First-principles data

compound & symmetry & system & functional & result & measured \\
\hline
rhombohedral KCuZnF$_6$ & R$\bar{3}$m, #166 & - & DFT (r2SCAN) & magnetization M 0.00 μB/atom & - \\
tetragonal LiCdMn$_2$Se$_4$ & I$\bar{4}$, #82 & - & DFT (PBE) & average volume per atom 25.3 Å^3/atom & - \\
Mn2O3 & C2/c & - & DFT (r2SCAN) & E$_{form}$ -2.05 eV/atom & Mn2O3 (phase not stated): formation enthalpy -971 kJ/mol, or -2.01 eV/atom (298 K) \\
trigonal Li$_3$TlHg$_2$Te$_4$ & P$\bar{3}$m1, #164 & - & DFT (r2SCAN) & density 6.59 g/cm³; E$_{compound}$ − E$_{competing}$ phases 21 meV/atom; E$_{coh}$ 2.33 eV/atom & - \\
tetragonal CsHgI$_2$Br & P4/mbm, #127 & spin-unpolarized & r2SCAN+rVV10 & average volume per atom 40.7 Å^3/atom & - \\
ThCr2Si2-type BaRu2As2 & I4/mmm & - & DFT (r2SCAN) & E$_{form}$ -0.81 eV/atom & - \\
monoclinic RaSrLaI$_7$ & C2/m, #12 & - & r2SCAN+rVV10 & density 2.98 g/cm³; E$_{compound}$ − E$_{competing}$ phases 91 meV/atom; E$_{coh}$ 3.62 eV/atom & - \\
monoclinic Na$_5$Al$_3$Cr$_2$O$_{10}$ & C2/m, #12 & - & r2SCAN+U & computed smallest direct band-gap energy E$_g$,dir 3.99 eV & - \\
monoclinic CsAsS$_2$ & P2$_1$/c, #14 & - & DFT (r2SCAN) & density 3.16 g/cm³; E$_{compound}$ − E$_{competing}$ phases 27 meV/atom; E$_{coh}$ 3.14 eV/atom & - \\
tetragonal HgZrF$_6$ & I4$_1$22, #98 & - & DFT (r2SCAN) & magnetization M 0.00 μB/atom & - \\
rhombohedral Li$_2$TcO$_3$ & R$\bar{3}$c, #167 & - & DFT (r2SCAN) & average volume per atom 8.7 Å^3/atom & - \\
Fe3Co4Si & Im-3m & - & DFT (r2SCAN) & E$_{form}$ -0.29 eV/atom & - \\